DFT results

According to r2SCAN+D3(BJ), C12H12S4 (P21/c) (at 1 GPa) has a lattice constant a of 6.135 Å, a b of 13.61 Å, a cell parameter along the c axis of 12.70 Å, a mass per unit volume of 1.786 g/cm3, a ⟨dNN⟩ of 1.238 Å and a minimum distance from S to its nearest neighbors of 1.735 Å.

At the DFT (LDA) level, hexagonal FeTa6P2 (P-62m, no. 189) shows a DOS within ~0.2 eV of EF of 0.715 states/eV per atom.

According to DFT-PBEsol, tetragonal Al4InRhSc (P4/mmm, no. 123) has a DOS within ~0.2 eV of EF of 0.289 states/eV per atom, an arithmetic mean of the Voigt and Reuss shear moduli of 60.03 GPa, a VRH Young's modulus of 150.9 GPa, an elastic stiffness constant C11 of 204.6 GPa, an elastic stiffness constant C12 of 46.77 GPa and an elastic stiffness constant C13 of 59.52 GPa.

According to DFT (LDA), C15 TaV2 (Fd-3m) has a DOS within ~0.2 eV of EF of 1.483 states/eV per atom.

At the DFT-PBEsol level, BaCa2Cu2In2 (R-3m) shows a formation energy of -0.20 eV per atom.

According to MACE-MPA-0 (machine-learned potential), cubic PbNiMgLi (F-43m, no. 216) has a minimum optical phonon frequency ω_min at the Γ point (imaginary modes negative) of 119.1 1/cm.

According to B3LYP, MgHg2ZnTe4 (Pmm2) (-1% uniaxial strain along [001]) has a calculated minimum vertical band gap of 1.414 eV.

According to DFT-r2SCAN, tetragonal WO3 (P-42_1m, no. 113) (remark: doubtful) has an electron effective mass of 0.37 mₑ. In the lab, WO3 (P21/c) shows an electron mass of 0.9 m_e (298 K, approximate value).